Q: What does r²SCAN give for Si: silicon with 3 Si added, structure ebdbef?
A: The energy difference ΔE with respect to the starting configuration is -1.36 eV.